Simulation summary

HSE06 predicts that HoSbTe$_3$ [No. 160] (remark: 4f levels left out) has a theoretical band gap of 1.15 eV.
r²SCAN predicts that the (10-12) surface of Zr2Be2In [P-3m1] (remark: perhaps lowered by a distortion) has a surface energy of 0.19 J/m².
r2SCAN+rVV10 predicts that Pb3GeO5 [P21] has a density of 8.63 g/cm³, an energy above competing phases of -6 meV/atom and a cohesive energy of 4.58 eV/atom.
RPBE gives the (1 0 0) facet of Sn$_2$Ni$_4$Sm [No. 140] (remark: on (100), C next to Sm, H to Ni and Sm) a barrier to splitting gaseous CH4 in RPBE of 1.118 eV and a transition-state energy for splitting CH4 in RPBE of 1.12 eV.
PBEsol predicts that CuHfSi$_2$ [No. 129] has a mean energy of a set of vacancies of 2.07 eV.
r²SCAN predicts that Mn3Sn2Ge [P6/mmm] has a magnetisation of 0.81 T, a size of the spin polarisation at Fermi level of 26 % and a lead of parallel spins over the best other order of 7 meV per magnetic atom.
r²SCAN gives KGa(SO$_4$)$_2$ (potassium gallium sulfate) [No. 12] an electron self-trapping energy of 1.08 eV and a depth of the self-trapped electron's level of 3.20 eV.
a learned potential, harmonic, on a structure that the potential relaxed and DFT didn't gives Ba2Y2Zn8O13 [Cm] a lowest optical phonon at Γ (negative if imaginary) by a learned potential of -70 cm⁻¹, a highest phonon at Γ without the LO shift by a learned potential of 649 cm⁻¹, a lowest phonon among the waves that double the cell (negative if imaginary) by a learned potential of -71 cm⁻¹, a most imaginary phonon (negative, or 0 if there is none) by a learned potential of -71 cm⁻¹ and a top of the phonon spectrum by a learned potential of 666 cm⁻¹.
HSE06 predicts that Cr$_2$LaKO$_8$ [No. 14] has a theoretical band gap of 4.26 eV.
r²SCAN predicts that the (0001) facet of Sn$_2$TaNbP$_6$O$_{24}$ [No. 146] has a surface energy of 0.95 J/m².
r2SCAN+rVV10 predicts that VYO$_3$ [No. 62] has an elongation of the equilibrium shape of 1.02, a flatness of the equilibrium shape of 1.05, a mean surface energy of the equilibrium shape of 1.77 J/m², a formation energy of a 5 nm particle of -3.208 eV per atom and a sphericity of the equilibrium shape of 0.94.
r²SCAN predicts that In$_5$CaO$_8$ [No. 212] has a shear modulus of 45 GPa and a Young's modulus of 123 GPa.
r²SCAN predicts that In$_2$Ba$_7$Se$_6$F$_8$ [No. 12] has a bulk modulus of 42 GPa.
LDA predicts that Al$_2$Mo$_3$C [No. 213] has a shear modulus of 93 GPa and a Young's modulus of 248 GPa.
r²SCAN gives WIn$_6$O$_{12}$ [No. 148] a formation energy of -1.94 eV per atom.
r²SCAN gives $\mathrm{H_{i}}$ in Nb$_{13}$Ti$_3$ [No. 38] a binding energy of one added H atom of 0.73 eV, a volume that one added H atom takes up of 2.8 Å³ and a change of the cell's net moment with one H atom added of 0.00 μB.
r2SCAN+U predicts that ZrMnO$_3$ [No. 148] has a volume of 12.3 Å³ per atom.
r2SCAN, against HSE06's band edges predicts that $\mathrm{Hf_{Ta}}$ in Nb$_3$TaLi$_4$O$_{12}$ [No. 146] has a defect's donor level, below the conduction-band bottom of 4.05 eV, a defect's acceptor level, above the valence-band top of 1.06 eV, a defect's deepest level, from the nearer band edge of 1.06 eV, a peak of the defect's emission of 2.68 eV and a defect's classical barrier to capture of 1.40 eV.
r2SCAN+rVV10 predicts that InGeSe [No. 166] has a formation energy of -0.43 eV per atom.
r²SCAN gives Y3Si5 [Fdd2] a magnetic moment of 0.00 μB per atom.
r2SCANh predicts that Ga$_8$Cu$_7$LiO$_{16}$ [No. 12] has a theoretical band gap with spin-orbit coupling of 2.29 eV, a density of 6.07 g/cm³ and an energy above competing phases of 27 meV/atom.
r²SCAN predicts that the (1 3 1) facet of AlCoV [No. 63] has a work function of 4.66 eV.
r2SCAN+rVV10 gives Zn$_3$HgSe$_4$ [No. 215] a magnetic moment of 0.00 μB per atom.
r2SCAN, against HSE06's band edges gives $\mathrm{Mg_{i}}$ in AlLu$_3$O$_6$ [No. 148] a defect's donor level, below the conduction-band bottom of 1.24 eV and a defect's deepest level, from the nearer band edge of 1.24 eV.